## H-decorated O vacancy near the interface of amorphous Al2O3 on amorphous InGaZnO4, 1.2 Å into the amorphous Al2O3 from interface 1
DFT-r2SCAN results
remark: one site in one model; one charge is only metastable; the passivant doesn't stay bonded at the defect; includes a wider rearrangement of the stack; the same calculation in HSE06 missed its lab check
transition level above valence band of amorphous InGaZnO4 (+3/+2): 3.16 eV

## O vacancy plus added NH near the interface between amorphous SiO2 and the amorphous InGaZnO4 beneath it, 0.8 Å into the amorphous InGaZnO4 from interface 1
DFT-HSE06 results
remark: one site in one model; includes a wider rearrangement of the stack; this method missed its lab check
transition level above valence band of amorphous InGaZnO4 (+2/0): 1.34 eV

## O vacancy near the amorphous HfO2/amorphous InGaZnO4 interface, 2.4 Å into the amorphous InGaZnO4 from interface 1, at a site bonded to 1 Ga + 2 In + 1 Zn
HISS results
remark: one site in one model; one charge is only metastable; includes a wider rearrangement of the stack; not converged with the cell's size; a lower structure may be missing; the same calculation in HSE06 missed its lab check
transition level above valence band of amorphous InGaZnO4 (+2/+1): 4.61 eV